* orthorhombic Al2CaHfO6 in #44: GGA-PBE ρ 5.998 g/cm³, mean nearest-neighbour (NN) spacing 1.951 Å, length of lattice vector a 5.271 Å, length of lattice vector b 7.495 Å, c 5.165 Å, average distance from the Ca site to its 5 nearest neighbors 2.358 Å
* Pb2Zn5S6Se in R3m: GGA-PBE ρ 4.971 g/cm³, mean nearest-neighbour (NN) spacing 2.446 Å, length of lattice vector a 3.932 Å, c 75.80 Å, average distance from the Pb site to its 4 nearest neighbors 2.885 Å
* orthorhombic AlCsOS in #25: GGA-PBE ρ 3.755 g/cm³, mean nearest-neighbour (NN) spacing 2.243 Å, length of lattice vector a 3.346 Å, length of lattice vector b 3.874 Å, c 7.093 Å, average distance from the Al site to its 2 nearest neighbors 1.881 Å
* orthorhombic GeHf in #63: GGA-PBE ρ 9.947 g/cm³, mean nearest-neighbour (NN) spacing 2.759 Å, length of lattice vector a 3.816 Å, length of lattice vector b 6.602 Å, c 6.657 Å, average distance from the Hf site to its 10 nearest neighbors 3.084 Å